Computed values

I41/amd Sn(100) on Im-3m Nb(110) was studied in r²SCAN+rVV10, where its work of separation equals 2.80 J/m^2, its shortest nearest-neighbour distance across the interface equals 2.77 Å and its contact potential difference (CPD) equals -0.482 eV.

KCl (001) (rock salt type) covered by Bi (0001) was studied in r²SCAN+rVV10 (remark: this method failed a lab check: a work of adhesion's change between two substrates), where its work of separation equals 0.180 J/m^2, its W<sub>ad</sub> (capped at 2γ_metal) equals 0.175 J/m^2 and its equilibrium contact angle equals 116 °.

Fd-3m HfMo2(111) on P63/mmc Mg(0001) was studied in r²SCAN+rVV10, where its work of separation equals 3.39 J/m^2, its shortest nearest-neighbour distance across the interface equals 2.91 Å and its contact potential difference (CPD) equals 0.795 eV.

Within r²SCAN+rVV10, an AuSn<sub>4</sub> (010) [Ccce]/Pt<sub>2</sub>Ge (10-11) [P-62m] junction is found to have a work of separation of 2.24 J/m^2, a shortest nearest-neighbour distance across the interface of 2.61 Å and a contact potential difference (CPD) of -0.671 eV.

Within r²SCAN+rVV10, P-62m TaN(10-11) on Im-3m Ta(110), fit 2 is found to have a work of separation of 4.42 J/m^2, a shortest nearest-neighbour distance across the interface of 1.96 Å and a contact potential difference (CPD) of -0.774 eV.

a SnO<sub>2</sub> (100) [P4<sub>2</sub>/mnm]/GaAs (110) [F-43m] junction was studied in r²SCAN+rVV10, where its work of separation equals 1.00 J/m^2, its shortest nearest-neighbour distance across the interface equals 1.86 Å and its potential step due to the interface dipole equals 0.780 eV.

an IrSi (011) [Pnma]/Cu (100) [Fm-3m] junction, fit 2 was studied in r²SCAN+rVV10, where its work of separation equals 3.06 J/m^2, its shortest nearest-neighbour distance across the interface equals 2.21 Å and its contact potential difference (CPD) equals 0.197 eV.

Fm-3m Rh(111) on P63/mmc BaAgP(11-20), fit 2 was studied in r²SCAN+rVV10 (remark: this method failed a lab check: work of separation), where its work of separation equals 2.66 J/m^2.

Within r²SCAN+rVV10, I-42d CaGeN2(001) on Pm-3m TlCl(100) is found to have a work of separation of 0.622 J/m^2, a shortest nearest-neighbour distance across the interface of 2.34 Å and a potential step due to the interface dipole of 0.714 eV.

Within r²SCAN+rVV10, a Mo<sub>2</sub>GaC (0001) [P6<sub>3</sub>/mmc]/SrTl (111) [Pm-3m] junction is found to have a work of separation of 2.56 J/m^2, a shortest nearest-neighbour distance across the interface of 2.82 Å and a contact potential difference (CPD) of 1.12 eV.

Within r²SCAN+rVV10, NbC (001) (rock salt type) covered by Au (111) is found to have a work of separation of 1.70 J/m^2 and an interfacial distance of 2.68 Å.

a Ta<sub>2</sub>O<sub>5</sub> (110) [C2/c]/NaCl (110) [Fm-3m] junction, fit 3 was studied in r²SCAN+rVV10, where its work of separation equals 0.671 J/m^2, its shortest nearest-neighbour distance across the interface equals 2.25 Å and its potential step due to the interface dipole equals 0.335 eV.

a NbIr (110) [P4/mmm]/Ca (100) [Fm-3m] junction was studied in r²SCAN+rVV10, where its work of separation equals 2.36 J/m^2, its shortest nearest-neighbour distance across the interface equals 2.75 Å and its contact potential difference (CPD) equals 1.87 eV.

a Bi<sub>2</sub>O<sub>2</sub>S (110) [Pnnm]/KLaS<sub>2</sub> (0001) [R-3m] junction was studied in r²SCAN+rVV10, where its work of separation equals 0.688 J/m^2, its shortest nearest-neighbour distance across the interface equals 2.50 Å and its potential step due to the interface dipole equals 1.88 eV.

Within r²SCAN+rVV10, an Au (111) [Fm-3m]/RbNdSe<sub>2</sub> (10-14) [R-3m] junction, fit 2 (remark: this method failed a lab check: work of separation) is found to have a work of separation of 0.830 J/m^2.

Within r²SCAN+rVV10, a Rh (100) [Fm-3m]/LaPd<sub>3</sub> (100) [Pm-3m] junction, fit 2 is found to have a work of separation of 3.92 J/m^2, a shortest nearest-neighbour distance across the interface of 2.56 Å and a contact potential difference (CPD) of 0.293 eV.